Computed values

Calculations on a 2D sheet of WMoS4 (Pc, #7) (layer count 1) with rev-vdW-DF2 yield a hole effective mass (harmonic mean over directions) of 0.511 m₀.

With DFT-r2SCAN, we obtain for Pt-site Au in La6Ir2PtNi (R3, #146) (substitution level 1/4) an energy of substitution of 1.0 eV.

Calculations on HfAgCu (P4/mmm) with MACE-MPA-0 (machine-learned potential) yield a cell volume per atom of 17 A^3/atom.

Calculations on a 2D sheet of Ga2SeS with r2SCAN+D4 yield an EA of 3.6 eV.

Calculations on a (110)-oriented MgCo5Ga4 surface (P4/mmm, #123) (d_slab = 8.1 Å) with DFT-HSE06 yield a calculated E_gap of 0.0 eV.

Calculations on In2AsSb (P4/nmm, #129) with DFT-PBEsol (remark: doubtful) yield a near-Fermi-level density of states (DOS, window half-width ≈ 0.2 eV) of 0.358 states/eV per atom.

With DFT-PBEsol, we obtain for a neutral N-site vacancy in K4RuN6O12 (R-3, #148) (46-atom cell, chemical potentials of the pure elements) a defect formation energy of 1.6 eV.

Calculations on a (110)-oriented Pd3AuZn4 surface (P4/mmm, #123) (d_slab = 6.1 Å) with DFT-HSE06 yield a calculated E_gap of 0.0 eV.

With optB88-vdW, we obtain for BaAgCuSb2 (P4/nmm, #129) (remark: doubtful: it includes the strain energy of another functional's geometry) an E_form of -0.5 eV/atom.

With HSEsol, we obtain for a (101)-oriented Pt3Cu4 surface (I4/mmm, #139) (d_slab = 8.2 Å) a work function Φ of 5.0 eV.

With r2SCAN+rVV10, we obtain for the (110) surface of SrN (C2/m) (9.0 Å film) a calculated E_gap of 0.0 eV.

With DFT-HSE06, we obtain for a (100)-oriented BeCd4Te5 surface (Imm2, #44) (d_slab = 4.4 Å) an EA of 3.0 eV.